α-cristobalite SiO$_2$(101) surface with 4.9 single silanol groups per nm², band of the Si-O stretch of O bonded to Hf and Si (mixed with the Hf-O stretch of O bonded to Hf and Si; one mode per cell) at the reacting site after the step O-H* + HfBr4 → O-HfBr3* + HBr, cell area 1.6 nm² / GGA-PBEsol (remark: not checked against measurements; the product may have lower forms) / IR intensity per cell with the field normal to the surface: 380 km/mol
otherwise hydrogen-terminated Si(110) surface, band of the antisymmetric deformation of GeH3 bonded to Si (2 modes per cell) at the reacting site before the step GeH3* → GeH* + H2(g) (at two bonded surface atoms (Si-GeH3 and Si-H)), cell area 1.3 nm² / rev-vdW-DF2 (remark: not checked against measurements) / IR intensity per cell with the field normal to the surface: 1.7 km/mol
β-phase Si$_3$N$_4$ (0001) surface with areal densities of 6.0 NH$_2$/nm² and 6.0 NH/nm², band of the symmetric N-H stretch of hydrogen-bonded NH2 bonded to Si (one mode per cell) at the reacting site after the step N-H* + Hf(MeCp)2Me(OMe) → N-Hf(MeCp)2(OMe)* + CH4, cell area 1.5 nm² / GGA-PBEsol (remark: not checked against measurements; the product may have lower forms) / IR intensity per cell with the field normal to the surface: 0.3 km/mol
hydroxylated m-HfO$_2$(001) surface at a bridging OH coverage of 7.6 nm⁻², band of the O-H stretch of OH bonded to two Hf (one mode per cell) at the reacting site after the step O-H* + HfCl4 → O-HfCl3* + HCl, cell area 1.1 nm² / GGA-PBEsol (remark: not checked against measurements; the product may have lower forms; rough, from few k-points) / I$_{IR}$ per cell (in-plane, x + y): 62 km/mol